Computed values

| crystal | case | method | attractive force drawing SiH back to the surface after 6.51 fs [eV/Å] | attractive force drawing SiH back to the surface after 12.6 fs [eV/Å] | attractive force drawing SiH back to the surface after 21.88 fs [eV/Å] | attractive force drawing SiH back to the surface after 32.69 fs [eV/Å] | attractive force drawing SiH back to the surface after 47.35 fs [eV/Å] | attractive force drawing SiH back to the surface after 64.85 fs [eV/Å] |
|---|---|---|---|---|---|---|---|---|
| 4H-SiC(0001), with one H on each top Si atom | recoil ejection of SiH from the surface, kick 25° from the outward normal at a random open azimuth to the group SiH as a whole, which has 3 Si-C bonds to the surface and whose Si lies 1.49 Å below the highest atom, 0.98 nm² cell at 0 K, one trajectory after a recoil of 14.91 eV | r²SCAN molecular dynamics | 6.40 | 7.37 | 4.38 | 1.81 | 1.33 | 0.28 |